Computed values

Compound & Space group & Case & Functional & Site spin magnetisation (Voronoi-cell integration) [electrons] \\
\hline
monoclinic HfO2 & P21/c & Ti on Hf's site next to Zr on Hf's site, charge +1, spin 1/2, about C1 symmetry, nucleus: Ti with 7 O at 1.88 to 2.24 Å, part of the defect, 2.06 Å from the atom with the most spin & PBEsol on HSE06 geometries & -0.026 \\